Calculated properties

We ran r2SCAN+rVV10 on the reaction O-B(OiPr)2* + H2O → O-B(OH)(OiPr)* + iPrOH (co-reactant's ligand exchange; following O-H* + B(OiPr)3 → O-B(OiPr)2* + iPrOH; the grafted B is bonded to one O of the surface) on (101) surface of α-cristobalite SiO2 with 4.9 Q³ silanols per nm² (simulation cell of area 1.63 nm²) (remark: charges from the smooth valence density) and found that its QTAIM charge on the reacting B atom at the transition state is 2.41 e.